Formula	Space group	Theory	Remark	Bulk modulus [GPa]	measured
In3GaAlN5	Cm	SevenNet-l3i5 (machine-learned potential)	-	145	-
WSiC2	P3m1	PET-MAD-S 1.6 (machine-learned potential)	-	238	-
Pd3Ag3Sn2	Pmm2	PET-OMat-S (machine-learned potential)	-	107	-
LaCu2Si	R-3m	PET-OMat-S (machine-learned potential)	-	85	-
rock-salt BaO	Fm-3m	PET-OMat-S+D3(BJ) (machine-learned potential)	-	79	bulk modulus = 68.5 GPa
Cd2Sn2GeO8	C2/m	MACE-MPA-0 (machine-learned potential)	-	110	-
Pt2Pd2GeSn	Pmmm	SevenNet-l3i5 (machine-learned potential)	-	120	-
Li2Mg	Fd-3m	MACE-MPA-0 (machine-learned potential)	-	21	-
RuFe	Pm-3m	PBE	doubtful	214	-
CsCl-type LiPd	-	PBE	-	75	-
Ca4Sc2Mn2O11	P4/mmm	PET-OMat-S (machine-learned potential)	not the ground state	133	-
Cu	-	LDA	-	186	bulk modulus = 142 GPa (0 K)